Calculated properties

We ran Boltzmann equation in r²SCAN, with Hf's mass set to 28 on W3HfO8 (P3m1, No. 156) (temperature: 300, mass of: Hf, mass: 28.0) and found that its directionally averaged κ_L at room temperature from the r2SCAN phonon BTE with one element's mass altered is 19.88 W/mK, its largest principal value of the r2SCAN BTE lattice thermal conductivity tensor at room temperature with the mass of one element artificially altered is 22.73 W/mK, its lowest directional κ_L at room temperature (r2SCAN, phonon BTE, mass of one element altered) is 14.19 W/mK, its r2SCAN-BTE phonon thermal conductivity anisotropy factor (highest/lowest direction) at room temperature after changing the atomic mass of one element is 1.60, its isotopically pure average lattice thermal conductivity at room temperature (r2SCAN, BTE, one element's mass changed) is 20.07 W/mK and its average phonon linewidth-to-frequency ratio at room temperature from the r2SCAN Boltzmann transport equation with the mass of one element modified is 0.82 %.
When Mo2BiRbO8 (P-3m1, No. 164) is calculated with an optimally tuned hybrid (PBE-based), the optimally tuned α_SR is 23.2 % and the spread of the Wannier function used for tuning is 1.16 Å².